Crystal & Theory & W-Br distance (reacting bond in the first reactant) [Å] & W-Br Mayer bond order (reacting bond in the first reactant) & Hirshfeld charge on the W in the first reactant [e] & Si-H distance (reacting bond in the second reactant) [Å] & Si-H Mayer bond order (reacting bond in the second reactant) & Hirshfeld charge on the Si at the reaction site in the second reactant [e] \\
\hline
the gas-phase ligand exchange WBr5 + Si2H6 → WHBr4 + SiH3SiH2Br & ωB97X-D3(BJ) & 2.39 & 1.20 & 0.39 & 1.49 & 0.95 & 0.2 \\